Crystal & Space group & Theory & Shear modulus (VRH average) [GPa] & VRH-averaged elastic modulus E [GPa] & ω$_{max}$(Γ) of the simulation cell [cm⁻¹] & ΔE$_{mix}$ vs. Immm Sc$_{5}$PBi$_{4}$ and Immm Sc$_{5}$PAs$_{4}$ [meV/atom] & Poisson's ratio from the Hill-averaged bulk and shear moduli & Longitudinal acoustic velocity (polycrystalline average) [km/s] \\
\hline
orthorhombic Sc$_{5}$PBi$_{3}$As & Imm2, #44 & PET-OMat-S (machine-learned potential) & 33.85 & 87.09 & 295.7 & 10.95 & 0.286 & 4.154 \\